DFT results

Compound & Theory & Magnetic moment [μB per atom] \\
\hline
h-PRuZr & GGA-PBE & 0.00 \\